formula & case & functional & remark & quadrupole coupling C_Q of ¹⁷O [MHz] \\
\hline
amorphous InGaZnO4 & O atom (bonded to 1 In, 1 Ga and 2 Zn; to 1 In, 1 Ga and 1 Zn without the defect; 3.89 Å from the defect) at interstitial H (charge +1; as a hydroxyl; nearest metals Zn at 2.3 Å, In at 2.5 Å, In at 2.6 Å, Ga at 2.8 Å and Zn at 3.0 Å) & HSE06 on r2SCAN geometries & such values missed their lab check; a learned potential made the glass & -2.85 \\